At the r²SCAN level, Ba3IrO5 [Pnma] shows an atomic volume of 17.8 Å^3/atom.
According to a learned potential, on a structure that the potential relaxed and DFT didn't, AuSbO3 [C2/m] has a mean atomic volume of the structure optimised with a machine-learned potential and not with DFT of 15.03 Å^3/atom, a MLIP formation energy (MLIP-relaxed structure, no DFT relaxation) of -0.995 eV per atom and a MLIP energy above competing phases (MLIP-relaxed structure, no DFT relaxation) of 75 meV/atom.